## IrSn15Te16 (Im-3m, cubic)
r2SCAN+rVV10 results
ρ: 6.78 g cm⁻³
energy relative to competing phases: 78 meV atom⁻¹
cohesive energy: 3.33 eV/atom
DOS(EF): 0.17 per eV per atom